DFT results

When MnTc2O8 [C2/m] is calculated with r2SCAN+rVV10, the hole density of states mass is 13 m_e, the effective density of valence states at 300 K is 1.1e+21 per cm³ and the distance to the next valence band of its spin is 0.00 eV.
When AgRuF7 [P2_1/c] is calculated with r2SCAN meta-GGA, the hole density of states mass is 5.4 m_e, the effective density of valence states at 300 K is 3.2e+20 per cm³ and the distance to the next valence band of its spin is 0.00 eV.